Calculated properties

We ran DFT (r2SCAN) on ScVO3(2-1-13) (space group R-3, rhombohedral) and found that its surface energy is 1.5 J/m².

We ran r2SCAN+U on Mg2VO3 (space group P-3m1, trigonal) and found that its shear modulus μ is 125 GPa and its elastic modulus is 303 GPa.

We ran r2SCAN+DMFT at 600 K with a fixed double counting, paramagnetic on La4Co4Tl (space group Cmc21, orthorhombic) (double counting: fixed, bands: r2scan, kelvin: 600) and found that its DMFT bandgap Eg in the PM phase is 0.0 eV, its largest long-time local moment (z component, paramagnetic DMFT) is 0.70 μB and its maximum instantaneous local moment along a single axis (DMFT) is 1.53 μB.

We ran r2SCAN+rVV10 on Al2MoTe4 (space group R-3m, rhombohedral) and found that its mass per unit volume is 5.28 g/cc, its signed distance to the hull of all other phases (positive above) is 201 meV per atom and its cohesion energy is 3.61 eV per atom.

When the (01-12) surface of ZrTiVMn3 (space group R3m) is calculated with DFT (r2SCAN), the surface energy is 2.1 J/m².

When RhTi4N3 (space group P63/mmc, hexagonal) is calculated with DFT (r2SCAN), the formation enthalpy is -1.6 eV per atom.

When Y3N (space group P3m1, trigonal) is calculated with DFT (r2SCAN), the volume is 24 Å³ per atom.

We ran r2SCAN+rVV10 on ZrSnW2N6 (space group P1, triclinic) and found that its volume is 15 Å³ per atom.